Calculated properties

* ordered Cs₀.₅Li₀.₅LuO₂ (P6₃mc, No. 186): DFT (r2SCAN) total magnetic moment per atom 0.00 μB per atom
* (001)-oriented HfTa surface (Cmme, No. 67): r2SCAN+rVV10 work function φ 4.71 eV
* LaMgAlS₄ (Ama2, No. 40): DFT (PBEsol) formation energy from the elements -1.59 eV per atom
* B19 MoIr (Pmma): DFT (r2SCAN) total magnetic moment per atom 0.00 μB per atom
* V₉Pt (P4/m, No. 83): DFT (PBE) atomic volume 13.6 Å³ per atom
* scandia (Sc₂O₃) (R-3c, No. 167): hybrid DFT (HSE06) calculated band gap 6.03 eV; vs experimental value: Sc2O3 (bixbyite, Ia-3): band gap = 6.3 eV
* (111)-oriented alpha-cristobalite silica surface (P4₁2₁2, No. 92): r2SCAN+rVV10 specific surface energy 2.06 J/m^2; vs experimental value: SiO2 (phase not stated): mean surface energy = 0.307 J/m² (silica)
* platinum ditelluride (PtTe₂) (P-3m1, No. 164): rev-vdW-DF2 total magnetic moment per atom 0.00 μB per atom
* (331)-oriented cubic barium fluoride surface: DFT (r2SCAN) specific surface energy 0.45 J/m^2; vs experimental value: BaF2 (Fm-3m): surface energy = 0.28 J/m² (experimental)
* 10^19.1 cm⁻³ Be-doped GaAs from growth at 700 °C and anion share 0.6: HSE (33% exact exchange) defect energies in mass action log₁₀ of the free-hole density nh in cm⁻³ 19.10, supersaturation Δμ -0.268 eV
* Ni₃OsIr₂Pt₂ (Pmm2, No. 25): DFT (r2SCAN) atomic volume 13.2 Å³ per atom
* Cs2Zn5O6 (F222): r2SCAN+rVV10 total magnetic moment per atom 0.00 μB per atom
* (10-10)-oriented CaCu5-type LaCu₅ surface: DFT (r2SCAN) specific surface energy 1.22 J/m^2
* Si:B (1 B added, 3 Si removed, charge −2, geometry 908150): DFT (r2SCAN) E − E_start -1.85 eV
* BiSb₃Se₆ (Pmc2₁, No. 26): hybrid DFT (HSE06) calculated direct gap Eg^dir 1.41 eV
* Ga₃InAs₄ with +1.2% applied strain: golden rule with model ε(q) on k·p from HSE with spin-orbit coupling, exact exchange interpolated by composition log10 of the direct electron Auger coefficient Cn -30.56 cm⁶/s
* NbMoO₅Cl (P2₁/m, No. 11): r2SCAN+rVV10 calculated band gap 2.04 eV
* (001)-oriented Hg₅In₂Te₈ surface (I-4m2, No. 119), another cut: DFT (PBE) specific surface energy 0.43 J/m^2
* CsTl2TaTe4 (I-42m): r2SCAN+rVV10 atomic volume 39.0 Å³ per atom
* CN|Si1Ge1|H at −2% strain with 15×10¹² electrons per cm²: LDA (rigid bands) bandgap Stark shift -50 meV, gate bias -2.10 V, SiO₂-equivalent thickness of the total gate capacitance 1.73 nm
* NaBa₂MoO₆ (Fm-3m, No. 225): r2SCAN+U atomic volume 14.6 Å³ per atom
* ordered Sc₀.₅Al₀.₅N (P6₃mc, No. 186): r2SCAN+rVV10 atomic volume 11.3 Å³ per atom
* LaPt2Si (Cmcm), (010) surface: RPBE (remark: on (010), nearest to Pt) RPBE dissociative adsorption energy of CH₄ (adjacent fragments) -0.03 eV
* barium zincate (BaZnO₂) (Pnma, No. 62): DFT (r2SCAN) formation energy from the elements -2.21 eV per atom